Calculated properties

Pt4SeS5Te2, sheet by GGA-PBE (remark: doubtful: it includes the strain energy of another functional's geometry) → energy of mixing from Pt2Se3Te and Pt2S3Te as such sheets 7.459 meV/atom